When the band of the Si-H stretch of SiH bonded to Ge and two Si (one mode per cell) at the reacting site after the step SiH3CH3(g) → SiH2CH3* + H* (at the two atoms of one dimer (bare Si and bare Ge)) on clean Si(001)-(2×1) surface (2.4 nm² surface cell) is calculated with rev-vdW-DF2 (remark: the product may have lower forms), the mean length of the stretching bonds is 1.506 Å.
We ran rev-vdW-DF2 on the band of the C-C stretch of CH bonded to two C and Hf (mixed with the skeletal bend at Hf bonded to five C, two N and O; the lower in wavenumber of 2 such; one mode per cell) at the reacting site before the step O-H* + O-Hf(C5H5)(NMe2)2* → (O)2Hf(C5H5)(NMe2)* + HNMe2 (earlier: HfCp(NMe2)3 binds at O-H and loses NMe2 as HNMe2) on amorphous SiO2 with 4.1 OH/nm² (1.5 nm² surface cell) (remark: one small patch, and a learned potential made the glass) and found that its mean length of the stretching bonds is 1.421 Å.